WReS3Se in P3m1, P substituting for S (site 1 of 3), 16.7% P by PBE+D3(BJ) → mean density of states in a window of roughly ±0.4 eV centred on EF 0.248 states/eV per atom
NbTa3N4Br4 in P3m1 by DFT-LDA → mean density of states in a window of roughly ±0.4 eV centred on EF 0.402 states/eV per atom, alloy formation enthalpy from the P3m1 parent compounds NbNBr and TaNBr 20.77 meV per atom
Zn4HgAs3 in P4/mmm, neutral As on the Hg site, 32-atom host supercell by GGA-PBEsol → mean density of states in a window of roughly ±0.4 eV centred on EF 0.241 states/eV per atom
NbTiCN in I-4m2 by GGA-PBEsol → mean density of states in a window of roughly ±0.4 eV centred on EF 0.345 states/eV per atom
RuRe in P3m1 by WC → mean density of states in a window of roughly ±0.4 eV centred on EF 0.754 states/eV per atom
BaPd2PSb in Cm by GGA-PBE → mean density of states in a window of roughly ±0.4 eV centred on EF 0.425 states/eV per atom
Mg5Ge in R32, neutral Mg vacancy (next to 2 Ge and 10 Mg), 24-atom host supercell by r²SCAN → mean density of states in a window of roughly ±0.4 eV centred on EF 0.406 states/eV per atom
niobium indium carbide MAX phase, neutral In vacancy, 32-atom host supercell by GGA-PBE → mean density of states in a window of roughly ±0.4 eV centred on EF 0.475 states/eV per atom
anti-rutile dititanium nitride, neutral Ti vacancy, 24-atom host supercell by GGA-PBEsol → mean density of states in a window of roughly ±0.4 eV centred on EF 0.618 states/eV per atom
Al4CuPt in P4/mmm, neutral Pt on the Cu site, 24-atom host supercell by GGA-PBE → mean density of states in a window of roughly ±0.4 eV centred on EF 0.361 states/eV per atom
Ti2Zr3HfN6 in Cm, neutral N interstitial, 36-atom host supercell by r²SCAN → mean density of states in a window of roughly ±0.4 eV centred on EF 0.337 states/eV per atom
NbTa2Ti3C6 in P2/m by GGA-PBEsol → mean density of states in a window of roughly ±0.4 eV centred on EF 0.289 states/eV per atom, alloy formation enthalpy from the P2/m parent compounds TiTaC2 and TiNbC2 -1.283 meV per atom